First-principles data

Calculations on monoclinic HgAu2Se2 (space group C2/m) with G0W0 with spin-orbit coupling yield a calculated band gap of 2.06 eV. Calculations on orthorhombic ZnGaAsS (space group Pmm2) with HSE06+D3 yield a calculated band gap of 1.20 eV. Calculations on rock-salt SrS (space group Fm-3m) with hybrid DFT (HSE06) yield a calculated band gap of 3.44 eV. In experiments on it, the band gap is 4.1 eV (298 K). Calculations on tetragonal Pt4SeS3 (space group P-4m2) with hybrid DFT (HSE06) yield a calculated band gap of 1.63 eV. With DFT (r2SCAN), we obtain for monoclinic Y15Ge16VO56 (space group Cm) a calculated band gap of 1.61 eV. Calculations on triclinic RbSeS4 (space group P-1) with hybrid DFT (HSE06) yield a calculated band gap of 1.78 eV. With DFT (r2SCAN), we obtain for PbSb2O6-type CaSb2O6 (space group P-31m) a calculated band gap of 3.66 eV. When CaSb2O6 (P-31m) is measured, the band gap is 3.6 eV (layered structure). Calculations on monoclinic K2SiSe4 (space group C2/m) with hybrid DFT (HSE06) yield a calculated band gap of 2.46 eV.